Calculated properties

amorphous Ga-Zn oxide (Ga:Zn = 2:1), Ga atom (bonded to 5 O at 1.84 to 2.25 Å), defect-free, quenched sample 4 | r²SCAN with semicore states (remark: such values missed their lab check; a learned potential made the glass) | C_Q(⁷¹Ga) -10.8 MHz
amorphous Ga2O3, Ga atom (bonded to 5 O; 3.72 Å from the defect) at an O vacancy (charge +2; the missing O was bonded to 2 Ga; nearest metals Ga at 2.5 Å, Ga at 2.9 Å, Ga at 3.2 Å, Ga at 3.4 Å and Ga at 3.6 Å) | LAK on r²SCAN geometries (remark: such values missed their lab check; a learned potential made the glass; includes a lasting rearrangement of the glass; the sign means little, as η is near 1) | C_Q(⁷¹Ga) -19.3 MHz
amorphous Ga-Zn-O with Ga:Zn = 1:1, Ga atom (bonded to 4 O; 2.07 Å from the defect) at an O vacancy (charge +2; the missing O was bonded to 2 Ga and 1 Zn; nearest metals Ga at 2.0 Å, Ga at 2.1 Å, Zn at 2.5 Å, Ga at 3.3 Å and Ga at 3.4 Å) | HSE06 on r²SCAN geometries (remark: such values missed their lab check; a learned potential made the glass) | C_Q(⁷¹Ga) -19.4 MHz
a-In–Ga–Zn–O with cation ratio In:Ga:Zn = 3:2:1, Ga atom (bonded to 5 O; 3.99 Å from the defect) at interstitial H (charge -1; as a hydroxyl; nearest metals Ga at 2.6 Å, In at 2.7 Å, In at 2.8 Å, In at 3.0 Å and In at 3.4 Å) | r2SCAN (remark: such values missed their lab check; a learned potential made the glass; it may ionize in a larger cell; metals trap two of the electrons, and in HSE06 such forms are almost never as stable as charge +1) | C_Q(⁷¹Ga) -10.9 MHz | asymmetry ηQ of the quadrupole coupling tensor 0.28
amorphous In-Ga-O with In:Ga = 1:5, Ga atom (bonded to 4 O; to 5 O without the defect; 3.08 Å from the defect) at an O vacancy (charge +2; the missing O was bonded to 1 In and 2 Ga; nearest metals In at 2.3 Å, Ga at 2.5 Å, Ga at 2.9 Å, Ga at 3.1 Å and Ga at 3.3 Å) | r2SCAN (remark: such values missed their lab check; a learned potential made the glass; includes a lasting rearrangement of the glass) | C_Q(⁷¹Ga) -23.3 MHz | asymmetry ηQ of the quadrupole coupling tensor 0.55
amorphous In-Ga-Zn oxide (In:Ga:Zn = 2:3:1), Ga atom (bonded to 4 O at 1.86 to 1.91 Å), defect-free, quenched sample 8 | r²SCAN with semicore states (remark: such values missed their lab check; a learned potential made the glass) | C_Q(⁷¹Ga) -12.1 MHz
amorphous In-Ga-Zn oxide (In:Ga:Zn = 1:4:1), Ga atom (bonded to 4 O; to 5 O without the defect; 2.97 Å from the defect) at interstitial H (charge +1; as a hydroxyl; nearest metals Ga at 2.4 Å, In at 2.8 Å, Ga at 2.8 Å, Ga at 3.0 Å and In at 3.1 Å) | r2SCAN (remark: such values missed their lab check; a learned potential made the glass; the sign means little, as η is near 1) | C_Q(⁷¹Ga) 14.9 MHz | asymmetry ηQ of the quadrupole coupling tensor 0.90
amorphous Ga-Zn-O with Ga:Zn = 5:1, Ga atom (bonded to 4 O at 1.79 to 1.89 Å) (the lower in coupling of 2 such), non-defective cell, melt-quench realization 6 | LAK on r²SCAN geometries (remark: such values missed their lab check; a learned potential made the glass) | C_Q(⁷¹Ga) -21.5 MHz
amorphous In-Ga-O with In:Ga = 1:2, Ga atom (neighbours O at 1.79, 1.82 and 1.84 Å; H at 1.63 Å; nearest metal In at 3.06 Å; 1.63 Å from the defect) at interstitial H (charge -1; as H on metal; nearest metals Ga at 1.6 Å, In at 1.9 Å, Ga at 2.9 Å, Ga at 3.3 Å and In at 3.6 Å) | r2SCAN (remark: such values missed their lab check; a learned potential made the glass; usually not the lowest form at this charge) | C_Q(⁷¹Ga) 15.6 MHz | asymmetry ηQ of the quadrupole coupling tensor 0.27
amorphous In-Ga-O with In:Ga = 1:1, Ga atom (bonded to 4 O; 3.92 Å from the defect) at an O vacancy holding two H (charge 0; as two H on metals; the missing O was bonded to 2 In and 2 Ga; nearest metals Ga at 2.2 Å, Ga at 2.2 Å, In at 2.3 Å, In at 2.8 Å and In at 3.4 Å) | HSE06 on r²SCAN geometries (remark: such values missed their lab check; a learned potential made the glass) | C_Q(⁷¹Ga) 24.1 MHz
amorphous In-Ga oxide (In:Ga = 2:1), Ga atom (bonded to 5 O; 2.91 Å from the defect) at an O vacancy holding one H (charge -1; as H on metal; the missing O was bonded to 2 In and 2 Ga; nearest metals In at 1.6 Å, In at 2.0 Å, Ga at 2.2 Å, Ga at 3.0 Å and Ga at 3.3 Å) | HSE06 on r²SCAN geometries (remark: such values missed their lab check; a learned potential made the glass; it may ionize in a larger cell; metals trap two of the electrons, and in HSE06 such forms are almost never as stable as charge +1; includes a lasting rearrangement of the glass) | C_Q(⁷¹Ga) -20.5 MHz